When vacancy-mediated migration of nickel in V2AlC (P6_3/mmc, hexagonal) (substitutional on the Al site, paired with V_Al) is calculated with RPBE on r2SCAN geometries (remark: not checked against measurements; activation energies built on it missed their lab check), the barrier to migration parallel to the (001) plane is 0.79 eV and the highest saddle-point energy for solute jumps, relative to the most stable solute–vacancy pair is 0.79 eV. When vacancy-mediated migration of osmium in Ta2N (P-31m, trigonal) (substitutional on the Ta site, paired with V_Ta) is calculated with r²SCAN (remark: not checked against measurements; activation energies built on it missed their lab check), the barrier to migration parallel to the (001) plane is 3.43 eV, the upper limit on the migration energy for diffusion in all three dimensions is 3.60 eV and the highest saddle-point energy for solute jumps, relative to the most stable solute–vacancy pair is 3.22 eV. We ran HSE06 on yttrium-vacancy-assisted migration of yttrium-site beryllium in cubic Y2O3 (Ia-3, cubic) (path: the lowest for long-range travel, charge -4) (remark: the pair may not be bound; not checked against measurements) and found that its migration energy barrier is 2.34 eV. When diffusion of the pair of substitutional Cl and a vacancy on Ru sites along the Σ9 (221)[1-10] symmetric tilt grain boundary in CsCl-type RuAl is calculated with PBEsol (remark: not checked against measurements), the ΔEm ([1-10]) is 2.87 eV, the ΔEm ([11-4]) is 4.26 eV, the migration barrier along the easiest direction, referenced to bulk is 0.51 eV and the migration barrier in the easiest direction minus the bulk's, plus the segregation energy is -2.30 eV.